DFT-HSE06 gives silver in an interstitial position (Ag_i) in GaAs (gallium arsenide) (energetically preferred configuration in each charge state) an isotropic principal value of the elastic dipole (positive if it expands the crystal) (charge +1, Fermi level at the valence band top) of 8.0 eV.
RPBE predicts that Cd on Co's site in Co (Fm-3m) (remark: this method missed its lab check) has an isotropic principal value of the elastic dipole (positive if it expands the crystal) of 10.6 eV.